| compound | system | theory | remark | result |
|---|---|---|---|---|
| amorphous InGaZnO4 of low density (4.75 g/cm³) | O atom (bonded to 1 Ga and 2 Zn at 1.82 to 1.91 Å), defect-free, quenched sample 8 | r2SCAN meta-GGA | such values missed their lab check; a learned potential made the glass | nuclear quadrupole coupling constant C_Q of ¹⁷O 4.62 MHz; EFG asymmetry parameter η 0.83 |
| amorphous In-Ga-Zn oxide (In:Ga:Zn = 10:1:1) | O atom (neighbours In at 2.02 Å (which has 5 O), In at 2.04 Å (5 O), In at 2.15 Å (4 O); 3.19 Å from the defect) at an O vacancy (charge 0; the missing O was bonded to 2 In and 1 Ga; nearest metals In at 1.7 Å, In at 1.8 Å, Ga at 2.2 Å, In at 3.6 Å and Zn at 3.8 Å) | HSE06 on r2SCAN geometries | such values missed their lab check; a learned potential made the glass; it may ionize in a larger cell | nuclear quadrupole coupling constant C_Q of ¹⁷O 4.72 MHz; EFG asymmetry parameter η 0.42 |
| amorphous In-Zn-O with In:Zn = 1:1 | O atom (bonded to 2 In and 2 Zn; 3.94 Å from the defect) at interstitial H (charge -1; as H on metal; nearest metals In at 1.8 Å, Zn at 2.3 Å, Zn at 2.6 Å, Zn at 2.7 Å and In at 3.2 Å) | HSE06 on r2SCAN geometries | such values missed their lab check; a learned potential made the glass; usually not the lowest form at this charge | nuclear quadrupole coupling constant C_Q of ¹⁷O -1.34 MHz |
| a-In–Ga–Zn–O with cation ratio In:Ga:Zn = 4:2:3 | O atom (bonded to 1 In and 2 Ga; 3.34 Å from the defect) at an O vacancy (charge +2; the missing O was bonded to 2 In, 1 Ga and 1 Zn; nearest metals Zn at 2.0 Å, In at 2.2 Å, Ga at 2.3 Å, In at 2.6 Å and Zn at 3.1 Å) | HSE06 on r2SCAN geometries | such values missed their lab check; a learned potential made the glass | nuclear quadrupole coupling constant C_Q of ¹⁷O 6.63 MHz |
| a-In–Ga–Zn–O with cation ratio In:Ga:Zn = 4:1:1 | O atom (bonded to 1 In, 1 Ga and 1 Zn at 1.84 to 2.05 Å), quenched, defect-free, sample ID 3 | r2SCAN meta-GGA | such values missed their lab check; a learned potential made the glass | nuclear quadrupole coupling constant C_Q of ¹⁷O 5.73 MHz; EFG asymmetry parameter η 0.48 |
| amorphous In-Ga-Zn oxide (In:Ga:Zn = 1:1:2) | O atom (bonded to 2 Ga and 1 Zn; 3.57 Å from the defect) at an O vacancy (charge 0; the missing O was bonded to 1 In and 2 Ga; nearest metals Ga at 1.5 Å, Ga at 1.6 Å, In at 2.3 Å, Zn at 3.1 Å and Ga at 3.4 Å) | HSE06 on r2SCAN geometries | such values missed their lab check; a learned potential made the glass | nuclear quadrupole coupling constant C_Q of ¹⁷O 4.81 MHz |
| a-In–Ga–Zn–O with cation ratio In:Ga:Zn = 2:1:1 | O atom (bonded to 2 In and 1 Ga; 2.77 Å from the defect) at interstitial H (charge -1; as H on metal; nearest metals Zn at 1.6 Å, In at 2.1 Å, Ga at 2.7 Å, Zn at 2.8 Å and In at 3.2 Å) | LAK on r2SCAN geometries | such values missed their lab check; a learned potential made the glass; usually not the lowest form at this charge | nuclear quadrupole coupling constant C_Q of ¹⁷O 3.90 MHz |
| amorphous In-Ga oxide (In:Ga = 3:1) | O atom (bonded to 2 In and 1 Ga; 3.24 Å from the defect) at an O vacancy (charge +2; the missing O was bonded to 4 In; nearest metals In at 2.4 Å, In at 2.5 Å, In at 2.6 Å, In at 3.1 Å and In at 3.2 Å) | HSE06 on r2SCAN geometries | such values missed their lab check; a learned potential made the glass; includes a lasting rearrangement of the glass | nuclear quadrupole coupling constant C_Q of ¹⁷O 4.51 MHz |
| amorphous In2O3 | O atom (of a hydroxyl; neighbours In at 2.12 Å (which has 6 O), In at 2.31 Å (6 O); H at 0.988 Å; 0.99 Å from the defect) at interstitial H (charge -1; as a hydroxyl; nearest metals In at 2.6 Å, In at 2.6 Å, In at 2.8 Å, In at 2.9 Å and In at 3.0 Å) | r2SCAN meta-GGA | such values missed their lab check; a learned potential made the glass; it may ionize in a larger cell; metals trap two of the electrons, and in HSE06 such forms are almost never as stable as charge +1; includes a lasting rearrangement of the glass | nuclear quadrupole coupling constant C_Q of ¹⁷O -3.90 MHz; EFG asymmetry parameter η 0.71 |
| amorphous In-Ga-Zn oxide (In:Ga:Zn = 2:2:1) | O atom (bonded to 1 In and 2 Ga; 3.62 Å from the defect) at interstitial H (charge +1; as a hydroxyl; nearest metals Ga at 2.3 Å, Zn at 2.5 Å, Zn at 2.9 Å, In at 3.0 Å and In at 3.1 Å) | HSE06 on r2SCAN geometries | such values missed their lab check; a learned potential made the glass; the sign means little, as η is near 1 | nuclear quadrupole coupling constant C_Q of ¹⁷O 4.24 MHz |
| a-In–Ga–Zn–O with cation ratio In:Ga:Zn = 2:1:3 | O atom (bonded to 3 In and 1 Ga at 1.85 to 2.39 Å), quenched, defect-free, sample ID 1 | r2SCAN meta-GGA | such values missed their lab check; a learned potential made the glass | nuclear quadrupole coupling constant C_Q of ¹⁷O -3.19 MHz; EFG asymmetry parameter η 0.55 |
| amorphous In-Zn oxide (In:Zn = 1:2) | O atom (neighbours Zn at 1.92 Å (which has 3 O), Zn at 2.00 Å (5 O), In at 2.08 Å (4 O); 3.13 Å from the defect) at interstitial H (charge -1; as H on metal; nearest metals Zn at 1.6 Å, In at 2.3 Å, In at 2.5 Å, Zn at 2.8 Å and In at 3.1 Å) | LAK on r2SCAN geometries | such values missed their lab check; a learned potential made the glass; the structure isn't a minimum in HSE06; usually not the lowest form at this charge; includes a lasting rearrangement of the glass | nuclear quadrupole coupling constant C_Q of ¹⁷O -2.58 MHz; EFG asymmetry parameter η 0.66 |
| amorphous In-Zn-O with In:Zn = 1:3 | O atom (neighbours Zn at 2.02 Å (which has 3 O), Zn at 2.10 Å (4 O), Zn at 2.11 Å (5 O), In at 2.17 Å (5 O); 2.53 Å from the defect) at an O vacancy holding two H (charge 0; as two H on metals; the missing O was bonded to 1 In and 3 Zn; nearest metals Zn at 2.1 Å, Zn at 2.1 Å, Zn at 2.3 Å, In at 2.3 Å and Zn at 3.2 Å) | r2SCAN meta-GGA | such values missed their lab check; a learned potential made the glass | nuclear quadrupole coupling constant C_Q of ¹⁷O 4.78 MHz; EFG asymmetry parameter η 0.52 |
| a-In–Ga–Zn–O with cation ratio In:Ga:Zn = 1:3:2 | O atom (bonded to 1 In and 3 Zn; 3.55 Å from the defect) at an O vacancy holding two H (charge +2; as one H on metal and a hydroxyl; the missing O was bonded to 2 In and 1 Ga; nearest metals Ga at 1.9 Å, In at 2.1 Å, In at 2.2 Å, Ga at 3.2 Å and Ga at 3.2 Å) | r2SCAN meta-GGA | such values missed their lab check; a learned potential made the glass | nuclear quadrupole coupling constant C_Q of ¹⁷O -3.52 MHz; EFG asymmetry parameter η 0.40 |
| amorphous Ga-Zn-O with Ga:Zn = 2:1 | O atom (bonded to 2 Ga and 1 Zn; 3.80 Å from the defect) at an O vacancy (charge 0; the missing O was bonded to 3 Ga; nearest metals Ga at 1.4 Å, Ga at 1.6 Å, Ga at 2.3 Å, Ga at 3.4 Å and Zn at 3.4 Å) | HSE06 on r2SCAN geometries | such values missed their lab check; a learned potential made the glass | nuclear quadrupole coupling constant C_Q of ¹⁷O 5.31 MHz |